Calculated properties

With r2SCAN+rVV10, we obtain for a free-standing (100) film of 8 cation layers cut from tetragonal (P42/nmc) HfO2 (indexed on a 3.6 × 3.6 × 5.2 Å cell, with 1 HF taken up on each face per 37 Å² cell) (remark: not checked against measurements; it may have no barrier to the lower form; rough, as the bare film leaves this phase; only metastable) an energy change from the bare film (per HF taken up, negative if favorable) of -2.186 eV.
With LDA on r2SCAN+rVV10 geometries, we obtain for a free-standing ZrO2 slab (parent phase: polar orthorhombic Pca21, orientation: (001), cation layers: 6) (polar axis along c, 3 H2O adsorbed on each surface and 1 H⁺ transferred from the positive to the negative surface per 27 Å² cell) (remark: not checked against measurements; rough, as the bare film leaves this phase) an energy change from the bare film (per cell, taking up H2O, negative if favorable) of -10.100 eV.
With one-shot HSE06 on r2SCAN+rVV10 orbitals and geometries, we obtain for a free-standing (112) film of 8 cation layers cut from tetragonal (P42/nmc) Hf0.5Zr0.5O2 (indexed on a 3.6 × 3.6 × 5.2 Å cell, Hf and Zr in alternate planes, with 1 H2O taken up on each face per 37 Å² cell) (remark: the same calculation in r2SCAN+rVV10 missed its lab check; it may have no barrier to the lower form; rough, as the bare film leaves this phase; only metastable) an energy change from the bare film (per H2O taken up, negative if favorable) of -1.868 eV.